Simulation summary

As replacing In near the interface of HfO2 on In-terminated InAs(001), 0.9 Å into the InAs from interface 2, the lower cation-terminated (001) face of InAs against HfO2, at a site bonded to 2 As + 2 O by r²SCAN (remark: one site in one model; shallow levels aren't counted) => stable charge across the gap of InAs 2 e
dangling-bond center As2O≡In• near the interface between Al2O3 and an In-terminated InAs(001) substrate, 0.5 Å into the InAs from interface 2, the lower cation-terminated (001) face of InAs against Al2O3 by TASK (remark: one site in one model; shallow levels aren't counted; a nearby site is lower; a lower state of another sort isn't counted) => stable charge across the gap of InAs 1 e